1. IrO4Sr2 (space group No. 139), (101)-oriented surface, terminated by half a layer of Sr over O: r²SCAN surface energy γ̄ (mean of top and bottom surfaces) 1.19 J m⁻², azimuthally averaged mean surface stress (tensile > 0) 2.2 N/m
2. In2ScZr (space group No. 123), (001)-oriented surface, terminated by Sc over In and, on the other side, terminated by In over Zr: r²SCAN surface energy γ̄ (mean of top and bottom surfaces) 1.58 J m⁻², azimuthally averaged mean surface stress (tensile > 0) -0.2 N/m
3. Ca6MoO8 (space group No. 139), (001)-oriented surface, terminated by O over Ca4O2 and, on the other side, terminated by Ca2MoO4 over O: r2SCAN+U surface energy γ̄ (mean of top and bottom surfaces) 0.81 J m⁻², occupied surface-state energy relative to the VBM 0.22 eV, azimuthally averaged mean surface stress (tensile > 0) 1.4 N/m
4. In6LaNi3 (space group No. 59), (001)-oriented surface, terminated by half a layer of La over 2 In and, on the other side, terminated by half a layer of La over In: r²SCAN surface energy γ̄ (mean of top and bottom surfaces) 1.08 J m⁻², azimuthally averaged mean surface stress (tensile > 0) 0.9 N/m